Simulation summary

## Mg4S3Te (R3m)
DFT (PBEsol) results
hole mass (harmonic mean over directions): 0.441 m_e
shear modulus (Hill average): 15.73 GPa
Young's modulus (Hill average): 42.72 GPa
elastic constant C11: 77.78 GPa
elastic constant C12: 38.63 GPa

## Ca2SrBaP2O (I4mm)
DFT (PBEsol) results
hole mass (harmonic mean over directions): 0.280 m_e
shear modulus (Hill average): 38.13 GPa
Young's modulus (Hill average): 93.44 GPa
elastic constant C11: 123.0 GPa
elastic constant C12: 31.33 GPa

## ZnCa4O5 (I4)
PBEsol+U results
hole mass (harmonic mean over directions): 0.903 m_e

## Ga5InSb6 (P3m1)
TASK results
hole mass (harmonic mean over directions): 0.077 m_e

## PbTlTeCl (R3m)
MGGAC results
hole mass (harmonic mean over directions): 0.349 m_e

## InScN2 (R-3m)
DFT (PBEsol) results
hole mass (harmonic mean over directions): 0.401 m_e
shear modulus (Hill average): 110.2 GPa
Young's modulus (Hill average): 278.5 GPa
elastic constant C11: 384.6 GPa
elastic constant C12: 114.2 GPa

## Pb2CdSnS4 (R3m)
BLYP results
hole mass (harmonic mean over directions): 0.800 m_e

## Al2CTe (I-42d)
WC results
hole mass (harmonic mean over directions): 0.407 m_e